PBEsol gives monoclinic MgCdZnO3 in Cm (remark: doubtful) a directionally averaged hole effective mass (harmonic mean) of 0.539 mₑ.

PBEsol gives tetragonal NbPt2Zn3 in P4/mmm a bulk resistivity at room temperature of 11.1 μΩ cm.

PBEsol predicts that Rb2Li2PbO4 in C2/m has a S-wave velocity of the polycrystalline material of 2.343 km s⁻¹ and a θD from elastic constants of 320.1 K.

r2SCAN predicts that NiO in R-3m (-1% uniaxial strain along [1-100]) has a highest zone-center phonon frequency of the computed cell of 522.0 1/cm, a maximum site-projected spin moment of 1.590 μ_B, an E_strain of 0.668 meV per atom and a σ_uniaxial (tensile > 0) of -2.392 GPa. Experiment gives unstrained NiO (rhombohedral, R-3m) an ordered moment of 2 μB (for Ni, neutron diffraction).